Task: estimate the HSE06 result for Tc substituting for Zr in m-ZrO2 (charge 0, spin 3/2, about C1 symmetry, nucleus: Zr with 7 O at 2.05 to 2.26 Å, 3.19 Å from the atom with the most spin) (remark: hardly checked against measurements for such a metal; the isotropic part is numerically unsure by about 3 MHz; the isotropic part lacks core polarization).
Answer: principal ⁹¹Zr hyperfine value (smallest in size) -5.71 MHz, principal ⁹¹Zr hyperfine value (middle in size) -6.23 MHz and principal ⁹¹Zr hyperfine value (largest in size) -7.78 MHz